{"formula": "Rb2CrH5", "sg": "P4/mmm", "xc": "DFT (PBEsol)", "remark": "not the ground state", "C44 [GPa]": 15.33, "maximum local spin moment [μB]": 2.269, "Poisson's ratio (Voigt–Reuss–Hill average)": 0.219, "polycrystalline P-wave velocity [km s⁻¹]": 3.830, "polycrystalline shear wave velocity [km s⁻¹]": 2.297, "elastic Debye temperature θD [K]": 291.6}
{"formula": "Sc2YAl3N6", "sg": "P3m1", "xc": "PET-MAD-S 1.6 (machine-learned potential)", "C44 [GPa]": 148.7, "Poisson's ratio (Voigt–Reuss–Hill average)": 0.210, "polycrystalline P-wave velocity [km s⁻¹]": 9.371, "polycrystalline shear wave velocity [km s⁻¹]": 5.678, "elastic Debye temperature θD [K]": 859.0}